IrRhPt6 (P-6m2) by PET-OMAD-S (machine-learned potential) -> lowest zone-centre optic mode frequency (negative when imaginary) 48.59 cm-1
ZrVAl6 (P4/mmm) by MACE-MPA-0 (machine-learned potential) -> lowest zone-centre optic mode frequency (negative when imaginary) 129.5 cm-1
Cr3SiO8 (Pmmm) by PET-OMat-S (machine-learned potential) -> lowest zone-centre optic mode frequency (negative when imaginary) 131.8 cm-1
PdAg2Cu3Sn2 (Pm) by PET-MAD-S 1.6 (machine-learned potential) -> lowest zone-centre optic mode frequency (negative when imaginary) 54.51 cm-1
Mg2CdZn2O5 (Imm2) by r2SCAN meta-GGA -> lowest zone-centre optic mode frequency (negative when imaginary) 61.08 cm-1, ε∞ (isotropic average) 3.936, n∞ (orientational average) 1.984
InGa3AlP5 (R3m) by r2SCAN meta-GGA -> lowest zone-centre optic mode frequency (negative when imaginary) 49.83 cm-1, ε∞ (isotropic average) 8.991, n∞ (orientational average) 2.998
HfZrO4, 2D sheet, in-plane uniaxial ε = -1%, ⊥ shortest lattice translation by PET-MAD-S 1.6 (machine-learned potential) -> lowest zone-centre optic mode frequency (negative when imaginary) 54.42 cm-1
Cd3Hg3Zn2Se8 (Cmm2) by Stillinger-Weber (force field) -> lowest zone-centre optic mode frequency (negative when imaginary) 52.48 cm-1
MgCd2PAs (P3m1), +3.6% axial strain in the [11-20] direction by MACE-MPA-0 (machine-learned potential) -> lowest zone-centre optic mode frequency (negative when imaginary) 19.95 cm-1
NaAlSi (P4/nmm), -1% biaxial strain in the (110) plane by PET-OMat-S (machine-learned potential) -> lowest zone-centre optic mode frequency (negative when imaginary) 113.3 cm-1
anti-La2O3-type Mg3Sb2, +1.6% axial strain in the [0001] direction by DFT (PBEsol) -> lowest zone-centre optic mode frequency (negative when imaginary) 74.48 cm-1
Sn3SiC4 (P-43m), (001) plane strained biaxially by -0.8% by DFT-LDA -> lowest zone-centre optic mode frequency (negative when imaginary) 141.9 cm-1, ε∞ (isotropic average) 8.933, n∞ (orientational average) 2.989